- orthorhombic ZnSnN2 (space group Pna21), species: N2: r2SCAN meta-GGA average N<sub>2</sub> desorption energy for complete release 0.34 eV per molecule, total releasable N<sub>2</sub> content by weight 13.2 %